Task: estimate the r²SCAN ΔSCF result for an O atom (neighbours Ga at 1.91 Å (which has 4 O), Zn at 2.00 Å (3 O), In at 2.13 Å (5 O); 2.35 Å from the defect) at an O vacancy with one H 3.7 Å away (charge -1; as H on metal; the missing O was bonded to 1 In, 1 Ga and 2 Zn; the metals nearest to the vacant site are Zn at 1.6 Å, In at 2.0 Å, In at 2.2 Å, Zn at 2.3 Å and Ga at 3.0 Å) in amorphous 4:2:3 indium-gallium-zinc oxide (remark: not checked against measurements; a learned potential made the glass; it may ionize in a larger cell; metals trap two of the electrons, and in HSE06 such forms are almost never as stable as charge +1; without the cell's charged background, about 0.2 eV higher per unit of positive charge).
Answer: O 1s BE shift vs. mean O BE of the defect-free film -0.37 eV

Task: estimate the DD-r²SCAN result for Hf incorporated on the Al sublattice adjacent to a La vacancy ($\mathrm{Hf_{Al}}$–$\mathrm{V_{La}}$) in rhombohedral perovskite AlLaO$_3$ (global-minimum configuration found for each charge state) (remark: not checked against measurements).
Answer: (−2/−1) charge transition level above the VBM 1.17 eV